{"formula": "In₅Al₂As₇", "sg": "R3m, rhombohedral", "xc": "CAM-B3LYP", "calculated band gap [eV]": 3.09}
{"formula": "CaGa₃Al", "sg": "I4mm, tetragonal", "case": "at 8 GPa", "xc": "LDA", "calculated band gap [eV]": 0.00}
{"formula": "YNi₄Cu", "sg": "F4̄3m, cubic", "xc": "HISS", "calculated band gap [eV]": 0.00}
{"formula": "SrAg₂PbCl₆", "sg": "R3̄, rhombohedral", "case": "at 3 GPa", "xc": "evGW0@r²SCAN", "calculated band gap [eV]": 5.17}
{"formula": "ordered Sn₀.₂₅Ge₀.₇₅Te", "sg": "R3m, rhombohedral", "xc": "LDA (VWN)", "remark": "doubtful", "calculated band gap [eV]": 0.00}
{"formula": "La₃SnO", "sg": "Pm3̄m, cubic", "xc": "HSE12s", "calculated band gap [eV]": 0.00}
{"formula": "HfZrTiS₆", "sg": "P3m1, trigonal", "case": "+0.75% uniaxial strain along [11-20]", "xc": "HISS", "remark": "doubtful: the cells may differ in a second way, such as a distortion that only some of them made, so their differences needn't come from the stated change", "calculated band gap [eV]": 1.56}
{"formula": "CaPbO₃ (calcium metaplumbate)", "sg": "C2/m, monoclinic", "xc": "r2SCAN", "calculated band gap [eV]": 1.24}